Computed values

When the (010) surface plane of lutetium orthotantalate (LuTaO4) [P2/c, monoclinic] is calculated with r2SCAN meta-GGA, the specific surface energy is 0.80 J m-2.